Task: estimate the PBE result for rock-salt LuS.
Answer: crystal density 8.81 g/cm^3, E_coh per atom 5.43 eV/atom and total density of states (TDOS) at E_F 0.43 per eV per atom

Q: What does r2SCAN+rVV10 give for LiInSi2Se6 (space group I-42d)?
A: The crystal density is 4.29 g/cm^3, the decomposition energy (negative if stable) is 32 meV per atom and the E_coh per atom is 3.70 eV/atom.

Task: estimate the r²SCAN result for ScTaO₄ (space group Pnc2) (spin polarisation off).
Answer: crystal density 6.89 g/cm^3 and E_coh per atom 7.33 eV/atom

Q: What does PBE give for TbMgPd (space group P-62m)?
A: The crystal density is 7.29 g/cm^3, the decomposition energy (negative if stable) is -23 meV per atom and the total density of states (TDOS) at E_F is 0.85 per eV per atom.

Q: What does r2SCAN+U give for VAsO₄ (space group Cmmm)?
A: The crystal density is 5.41 g/cm^3 and the decomposition energy (negative if stable) is 24 meV per atom.

Task: estimate the r²SCAN result for CaLuPd₆Ge (space group P2₁/m).
Answer: crystal density 9.69 g/cm^3, decomposition energy (negative if stable) 8 meV per atom, E_coh per atom 4.67 eV/atom and total density of states (TDOS) at E_F 0.26 per eV per atom

Task: estimate the r2SCAN+U+rVV10 result for Cs₃Mn₂F₉ (space group C2).
Answer: crystal density 4.67 g/cm^3 and decomposition energy (negative if stable) 41 meV per atom

Task: estimate the r²SCAN result for CaCeNi₄Al₂ (space group P6̄m2).
Answer: crystal density 5.63 g/cm^3, decomposition energy (negative if stable) 52 meV per atom, E_coh per atom 4.40 eV/atom and total density of states (TDOS) at E_F 0.72 per eV per atom